formula & symmetry & system & method & result \\
\hline
PdTiGe & No. 189 & - & DFT-r2SCAN & near-Fermi-level density of states (DOS, window half-width ≈ 0.4 eV) 0.584 states/eV per atom \\
TaYCl8 & No. 3 & - & PET-OMat-S+D3(BJ) (machine-learned potential) & formation enthalpy -1.96 eV/atom \\
IrO2 & No. 136 & (100) face, thickness t = 4.5 Å & DFT-PBEsol & work function 6.00 eV \\
Sn4S3Se5 & Cm & - & MACE-MPA-0+D3(BJ) (machine-learned potential) & bulk modulus 31 GPa \\
CuSrSb & No. 194 & germanium on the antimony site (Ge_Sb), 1 out of 8 & DFT-r2SCAN & a 4.468 angstrom; lattice parameter c 8.972 angstrom; ⟨d_NN⟩ (dopant site, 3-fold coordination) 2.438 angstrom; change in cell volume per atom -1.151 % \\
ordered Mg0.5CdZn0.5SO & No. 38 & - & DFT-PBE & directional harmonic mean hole mass ⟨1/m_h*⟩⁻¹ 0.448 m_0; Hill shear modulus 18.19 GPa; modulus of elasticity (Hill average) 50.17 GPa; highest Γ-point phonon frequency of the simulation cell 523.0 cm^-1; mixing enthalpy with respect to Amm2 MgCd2ZnO4 and Amm2 MgCd2ZnS4 -2.188 meV/atom; isotropic Poisson ratio (VRH) 0.379 \\
AlGa5N6 & No. 8 & indium on the gallium site (In_Ga) (site 2 of 5), 1 out of 20 & SevenNet-0 (machine-learned potential) & energy of substitution 1.66 eV \\
Nb2TaC3 & No. 139 & (001) face, thickness t = 6.7 Å & PBEsol+SOC & near-Fermi-level density of states (DOS, window half-width ≈ 0.2 eV) 0.381 states/eV per atom \\